First-principles data

single Na atom adsorbed on the H-passivated Ge(100)-2×1 surface with one H per dimer atom / r2SCAN+rVV10 (remark: may depend on the cell and k-mesh) / distance to the nearest H atom (at the easiest hop's saddle): 2.92 Å / height above the clean surface's outermost atom (at the easiest hop's saddle): -0.60 Å / Bader charge (at the easiest hop's saddle): 0.89 e / magnitude of its Hirshfeld spin moment (at the easiest hop's saddle): 0.00 μB